DFT results

At the DD-PBE0 on HSE06 geometries level, an Al_i center in alpha-aluminum oxide (space group R-3c) (charge -2, spin 1/2, about C3 symmetry, nucleus: Al with 6 O at 2.00 to 2.14 Å, 2.41 Å from the atom with the most spin) (remark: the state is in doubt) shows a ²⁷Al CQ of -14.1 MHz and a Voronoi atomic spin population ρ of 0.013 electrons.